First-principles data

Crystal; Symmetry; Functional; Result
SnGa2InBa; #44; DFT (r2SCAN); "unsigned quadrupole coupling constant (QCC) of In 121 MHz; max. NQR freq. (In) 19.5 MHz; Vzz at the Sn nucleus 1.96 ×10²¹ V/m²; Sn quadrupolar asymmetry parameter ηQ 0.87"
WCuSr2O6; #139; r2SCAN+U; "unsigned quadrupole coupling constant (QCC) of Cu 116 MHz; max. NQR freq. (Cu) 58.1 MHz; Vzz at the W nucleus -8.49 ×10²¹ V/m²; W quadrupolar asymmetry parameter ηQ 0.04"
CsSrC2O6; #15; DFT (r2SCAN); "unsigned quadrupole coupling constant (QCC) of Sr 22.1 MHz; max. NQR freq. (Sr) 3.64 MHz; Vzz at the C nucleus 2.94 ×10²¹ V/m²; C quadrupolar asymmetry parameter ηQ 0.11"
NpCuCsTe3; #63; r2SCAN+rVV10; "unsigned quadrupole coupling constant (QCC) of Cu 1.99 MHz; max. NQR freq. (Cu) 0.996 MHz"
CsNa2Cl3; Immm; r2SCAN+rVV10; "unsigned quadrupole coupling constant (QCC) of Na 0.937 MHz; max. NQR freq. (Na) 0.476 MHz"
ordered Ba0.5Sr0.5F; #166; DFT (r2SCAN); "unsigned quadrupole coupling constant (QCC) of Sr 53.3 MHz; max. NQR freq. (Sr) 8.89 MHz; Vzz at the F nucleus -0.45 ×10²¹ V/m²; F quadrupolar asymmetry parameter ηQ 0.00"
AlV; #11; DFT (r2SCAN); "unsigned quadrupole coupling constant (QCC) of Al 3.94 MHz; max. NQR freq. (Al) 1.10 MHz"
C16H8I2N2O2; #14; r2SCAN+rVV10; "unsigned quadrupole coupling constant (QCC) of N 3.56 MHz; max. NQR freq. (N) 2.99 MHz; Vzz at the I nucleus 108 ×10²¹ V/m²; I quadrupolar asymmetry parameter ηQ 0.05; unsigned quadrupole coupling constant (QCC) of I 1800 MHz; max. NQR freq. (I) 540 MHz"
SrPd5Sb2; Immm; DFT (r2SCAN); "unsigned quadrupole coupling constant (QCC) of Sb 204 MHz; max. NQR freq. (Sb) 55.3 MHz"
MnPd4Sb; C2/m; DFT (r2SCAN); "unsigned quadrupole coupling constant (QCC) of Sb 50.2 MHz; max. NQR freq. (Sb) 14.5 MHz"
GaScO3; #148; DFT (r2SCAN); "unsigned quadrupole coupling constant (QCC) of Ga 9.25 MHz; max. NQR freq. (Ga) 4.63 MHz; Vzz at the O nucleus -4.41 ×10²¹ V/m²; O quadrupolar asymmetry parameter ηQ 0.86; unsigned quadrupole coupling constant (QCC) of O 2.73 MHz; max. NQR freq. (O) 0.739 MHz"
FeMn3Ta2; #166; DFT (r2SCAN); "unsigned quadrupole coupling constant (QCC) of Mn 13.2 MHz; max. NQR freq. (Mn) 3.96 MHz; Vzz at the Fe nucleus -2.72 ×10²¹ V/m²; Fe quadrupolar asymmetry parameter ηQ 0.00"
LiFr2AsO4; #36; DFT (r2SCAN); "unsigned quadrupole coupling constant (QCC) of As 11.2 MHz; max. NQR freq. (As) 5.75 MHz"
SrMn2P2O8; #148; r2SCAN+U; "unsigned quadrupole coupling constant (QCC) of Mn 3.36 MHz; max. NQR freq. (Mn) 1.01 MHz; Vzz at the P nucleus -3.30 ×10²¹ V/m²; P quadrupolar asymmetry parameter ηQ 0.00"
SrAgMnCl6; P-31c; r2SCAN+U+rVV10; "unsigned quadrupole coupling constant (QCC) of Cl 27.4 MHz; max. NQR freq. (Cl) 14.3 MHz"
AuZnRbSe2; #67; r2SCAN+rVV10; "unsigned quadrupole coupling constant (QCC) of Zn 5.04 MHz; max. NQR freq. (Zn) 1.50 MHz; Vzz at the Se nucleus 11.5 ×10²¹ V/m²; Se quadrupolar asymmetry parameter ηQ 0.37"